formula	space group	case	functional	remark	compression modulus [GPa]
WMo7	Fm-3m	-	EAM (force field)	doubtful: the cell is unstable against strain in DFT	135
V3NiN	Pm-3m	-	MACE-MPA-0 (machine-learned potential)	-	231
monoclinic CsH3Cd2S2O10	C2/m, No. 12	lattice parameters set to CsH3Cu2S2O10 values	r²SCAN	-	38
tetragonal Sr2NbO4	I4/mmm, No. 139	-	GGA-PBEsol	-	140
tetragonal Fe5Co4Pt	P4/mmm, No. 123	-	EAM (force field)	doubtful: it relaxed to a cell whose proportions differ from the given one's by over 8%	204
hexagonal Mg2RhAl	P6_3/mmc, No. 194	-	PET-OMat-S (machine-learned potential)	-	83
rhombohedral Ta2Au2C	R-3m, No. 166	-	HSE	-	201
Ti3MoAl2	Cmmm	-	EAM (force field)	-	101
cubic UCoSb	F-43m, No. 216	-	MACE-MPA-0 (machine-learned potential)	-	118
tetragonal YSc2In2N5	I4/mmm, No. 139	-	PET-OMat-S (machine-learned potential)	-	164
hexagonal FeCoGa	P6_3/mmc, No. 194	-	MACE-MPA-0 (machine-learned potential)	-	172
LiIrSi2O6	R3	-	MACE-MPA-0 (machine-learned potential)	-	193
hexagonal Fe3GaC2	P6_3/mmc, No. 194	-	GGA-PBEsol	-	215
orthorhombic InS	-	-	r²SCAN	-	29
LiVPtZn	F-43m	-	r²SCAN	-	156
CsPbSb	P63mc	-	r²SCAN	-	20
cubic Li9NTe3	Pm-3m, No. 221	-	GGA-PBEsol	-	37
NbPt3	I4/mmm	-	MACE-MPA-0 (machine-learned potential)	-	274
orthorhombic Ti2Rh4NiPd	Cmmm, No. 65	-	PET-OMat-S (machine-learned potential)	-	210
tetragonal TaIr3Ga2	P4/mmm, No. 123	under an applied pressure of 5 GPa	HSE	-	298
trigonal CsLiHgF6	P-31c, No. 163	-	PET-MAD-S 1.6 (machine-learned potential)	-	26
tetragonal HfCo2Al	P4/mmm, No. 123	-	MACE-MPA-0 (machine-learned potential)	-	175
Hg3ZnSTe3	R3m	-	LDA	-	51
KVSe2	P63/mmc	on the lattice of KNbSe2	GGA-PBEsol	-	45